crystal & space group & case & method & remark & result \\
\hline
gallium substituting for silicon near the interface of amorphous SiO2 on amorphous InGaZnO4 & - & 1.3 Å deep in the a-SiO2 layer measured from interface 1, bonded to 4 O & HSE06 & one site in one model; a metastable level; involves a charge at which the stack's own anions bond to each other; this method missed its lab check & +1/0 CTL referenced to the VBM of amorphous InGaZnO4 1.05 eV; (+1/0) charge transition level below the CBM of amorphous InGaZnO4 1.58 eV; +1/0 CTL referenced to the VBM of amorphous SiO2 1.51 eV; (+1/0) charge transition level below the CBM of amorphous SiO2 5.96 eV \\
CH3C(C)O* → CH3CO* + C* on Pt(111) & - & - & RPBE//rev-vdW-DF2 & not checked against measurements & reaction energy with each species adsorbed separately 0.34 eV \\
aqueous cleavage of the Si-O bond of Si(OH)3-OC2H5 (a cluster model of deposited SiO2) by water & - & +3 explicit H2O, pure H2O, associative & ωB97M-V/SMD//B3LYP-D4 & this method missed its lab check & relative electronic energy of the pre-reactive complex (separated reactants set to zero) -44.6 kJ mol⁻¹; ΔE‡_el (separated reactants → TS1, Si-O bond formation) 1.1 kJ mol⁻¹; electronic energy of intermediate 1 (adduct) referenced to the infinitely separated reactants -3.2 kJ mol⁻¹; E_el(TS2, 2 H transfers) − E_el(separated reactants) 31.5 kJ mol⁻¹; electronic energy of the adduct intermediate IM2 with respect to the separated reactants 24.1 kJ mol⁻¹; E_rel of TS3 (2 H transfers, electronic energy, zero at isolated reactants) 29.0 kJ mol⁻¹ \\
Ir(CO)3* → Ir(CO)2* + CO* on Ir(100) & - & - & RPBE//rev-vdW-DF2 & this method puts whole depositions too far uphill & reaction energy with each species adsorbed separately -0.46 eV \\
wurtzite aluminum nitride & No. 186 & vacancy–Si complex (V_N–Si_Al), charge -3, spin 1/2, about Cs symmetry, nucleus: Al with 4 N at 1.81 to 1.93 Å, 3.24 Å from the atom with the most spin, mean of 2 alike & HSE06 & - & quadrupole coupling constant C_Q(²⁷Al) -9.43 MHz; η 0.24; Voronoi spin population of the atom -0.001 electrons; p-projected spin magnetization within the atom's PAW sphere -0.001 electrons \\
amorphous Ga-Zn oxide (Ga:Zn = 1:1) & - & O atom (bonded to 1 Ga and 2 Zn; to 1 Ga and 3 Zn without the defect; 2.42 Å from the defect) at interstitial H (charge +1; as a hydroxyl; nearest metals Zn at 2.3 Å, Zn at 2.4 Å, Zn at 2.4 Å, Zn at 2.6 Å and Ga at 3.6 Å) & r2SCAN & not checked against measurements; a learned potential made the glass; without the cell's charged background, about 0.2 eV higher per unit of positive charge; with the core hole its sign may differ & initial-state O 1s core-level shift (CLS) from the mean O binding energy in the defect-free film -0.14 eV; defect-induced initial-state shift in the O 1s binding energy of the same atom -0.09 eV \\
the reaction N2* → 2 N* on Al/Cu-terminated θ-CuAl2(101) & - & - & RPBE//rev-vdW-DF2 & - & activation barrier relative to the adsorbed reactant 1.38 eV; saddle-point energy with respect to the gaseous reactant 1.41 eV \\
interstitial O near the interface of amorphous HfO2 on amorphous InGa3Zn2O8 & - & 3.1 Å into the amorphous HfO2 from interface 1, bonded to 1 Hf + 2 O at charge +2, bonded to 4 Hf at charge -2 & HSE06 & one site in one model; a metastable level; includes a wider rearrangement of the stack; the defect moves or rebonds away from this site; not converged with the cell's size; its depth differs with its charge; this method missed its lab check; includes rebonding & 1D configuration coordinate offset ΔQ, charge states 0/-1 26.8 amu^½ Å \\
molybdenum phosphide & No. 187 & vacancy-mediated Ni diffusion, substitutional on the Mo site, paired with V_Mo & RPBE on r²SCAN geometries & the same calculation in r2SCAN missed its lab check & activation energy of diffusion at a fixed vacancy concentration 3.44 eV \\
silicon (100)-(2×1) surface, dimer dangling bonds each saturated by one H & - & reaction Si-H* + Cu(hfac)2 → Si-Cu(hfac)* + Hhfac (ligand exchange on a hydrogen-ended surface), 1.18 nm² simulation cell & r²SCAN+rVV10 & crowded by its periodic images & R(H-O) in the transition-state geometry, new bond 1.39 Å; R(Cu-Si) in the transition-state geometry, new bond 2.35 Å; R(Si-H) in the transition-state geometry, bond broken 1.82 Å; R(Cu-O) in the transition-state geometry, shorter of the two bonds broken 1.99 Å; transition-state interatomic distance of the Cu–O bond broken in the reaction, larger of two values 2.80 Å; lower bound on the magnitude of the imaginary frequency at the transition state 1013 cm⁻¹ \\
alpha-cristobalite SiO2 (101) surface bearing 4.9 F per square nanometre & - & ligand transfer F* + TiBr4 → Br* + TiFBr3, which hands Br to a top Si atom (originally bonded to 3 O and 1 F), in-plane supercell area: 1.63 nm2 & RPBE//r²SCAN+rVV10 & not checked against measurements & adsorption energy of the reactant in the initial state, negative when bound 0.24 eV; energy of the separated products relative to the separated reactants 0.39 eV; ΔE_rxn (separated reactants → adsorbed products, before desorption) 0.64 eV; product desorption energy -0.25 eV \\
gas-phase dissociation VO(OEt)3 → VO(OEt)2 + OEt & - & - & ωB97M-V//ωB97X-D3(BJ) & not checked against measurements; a structure keeps a stray imaginary mode & ΔE_diss(0 K) 3.38 eV \\